Crystal, Space group, System, Functional, Remark, Result, experiment
Al3Sc, Pm-3m, "Sc on Al's site paired with interstitial Al, lowest such form found", PBEsol + dilute-defect thermodynamics, not checked against measurements, "effective defect formation energy E_f,eff from the local Arrhenius slope of concentration at 300 °C, stoichiometric compound 4.28 eV; effective formation energy at 300 °C with 0.2 at.% excess Al 5.56 eV; effective formation energy at 300 °C with 0.2 at.% excess Sc 3.04 eV", -
rhombohedral MoB2, -, -, r²SCAN+rVV10//rev-vdW-DF2, not checked against measurements, heat of formation -0.46 eV atom⁻¹, MoB2 (phase not stated): formation enthalpy = -0.332 eV/atom (298 K)
zinc blende GaAs, -, "Ca atom occupying a Ga lattice site, charge -1, defect conc. 1E20 cm-3, w/o free-carrier scattering", HSE06 (partly with r²SCAN force constants) + T-matrix and Boltzmann transport, "the same calculation in r2SCAN missed its lab check on dopants that give free carriers; the defect's scattering is probably a little low; from a small supercell, whose images affect the defect strongly", lattice thermal conductivity reduction at room temperature 52 %; increase in thermal resistivity at room temperature 24 m K/kW, -
beta-Si3N4, -, "O–B defect pair (O_i–B_Si), minimum-energy configuration at every charge state", DFT (r2SCAN), not checked against measurements, "defect relaxation volume in charge state -1 at EF = E_VBM -4.7 Å^3; relaxation volume ΔV_rel of the -1 charge state, Fermi energy at the conduction band edge -7.0 Å^3; biaxial strain coefficient of the formation energy ((001) plane, tensile strain positive) in charge state -1, Fermi energy at the valence-band maximum 146 meV/%; rate of change of the formation energy with uniaxial-stress tensile strain along [100], q = -1, Fermi energy at the valence band edge, lowest value over orientations -12 meV/%; maximum strain derivative of the defect formation energy over orientations, uniaxial tension along [100], charge state -1, Fermi level at the VBM 88 meV/%", -
amorphous In-Ga mixed oxide with a molar In-to-Ga ratio of 1:5, -, "O atom (bonded to 3 Ga; 3.99 Å from the defect) at an O vacancy (charge +2; the missing O was bonded to 3 Ga; nearest metals Ga at 2.1 Å, Ga at 2.6 Å, Ga at 2.7 Å, Ga at 3.1 Å and Ga at 3.4 Å)", DFT (r2SCAN), such values missed their lab check; a learned potential made the glass; includes a lasting rearrangement of the glass, ¹⁷O quadrupole coupling C_Q (eQV_zz/h) 4.63 MHz; electric-field-gradient (EFG) asymmetry η 0.28, -
Ta(cyclo[CCHCHCHCH])* → Ta* + cyclo[CCHCHCHCH]* on Al-terminated Al3Ta(110), -, -, RPBE//rev-vdW-DF2, "only an estimate, as no saddle converged", Ea from the adsorbed reactant 2.50 eV, -
MoSi2, I4/mmm, "tin on the silicon sublattice at the (110) stacking fault, 1/4[1-11] translation across the fault plane", RPBE on r²SCAN geometries, not checked against measurements, segregation energy at the site closest to the fault plane (negative = bound) 0.146 eV; segregation energy at the lowest-energy site near the fault (negative = bound) -0.013 eV, -
the reaction Al(hfac)(CH3)* → Al(hfac)* + CH3* on Rh(111), -, hfac: hexafluoroacetylacetonate, r²SCAN+rVV10//rev-vdW-DF2, the same calculation in rev-vdW-DF2 missed its lab check; the slab's lower magnetic state isn't used, Ea from the adsorbed reactant 0.70 eV, -